Y2Ti3O9 (space group Cc), temperature: 300 by PET-MAD, anharmonic (SCPH), on a structure that the potential relaxed and DFT didn't => anharmonicity score at 300 K for classical nuclei from SCPH with an ML potential 0.24